Computed values

According to HSE03, MAX-phase niobium germanium carbide has a density of states within about 0.2 eV of the Fermi energy of 0.302 states/eV per atom. According to rev-vdW-DF2, Sn$_2$HfSe$_6$ (C2/m, No. 12) has a density of states within about 0.2 eV of the Fermi energy of 0.172 states/eV per atom. At the HISS+SOC level, Cd$_2$Tl$_3$Cl$_7$ (I4/mmm, No. 139) (remark: doubtful) shows a m$_h$* (harmonic average over directions) of 1.381 m_e. According to HISS, B2S2O9 (C2) has a calculated smallest direct gap of 10.60 eV. According to PBEsol, Ga$_2$V$_3$HfC$_2$ (P3m1, No. 156) (fixed HfV$_3$Al$_2$C$_2$ cell) has a calculated bandgap energy of 0.00 eV. According to N12, Hg$_4$Se$_3$S (Amm2, No. 38) (remark: without LO-TO splitting) has a highest phonon wavenumber at q = 0 (without LO–TO splitting) of 222 cm⁻¹. At the r2SCAN+D3(BJ) level, TiCu$_2$Fr$_2$Te$_4$ (C222, No. 21) shows a static ε$_r$ of 9.1. According to revPBE0, BaSr2V2O8 (R3m) has a highest Gamma-point phonon wavenumber of the calculated cell of 930.9 cm⁻¹.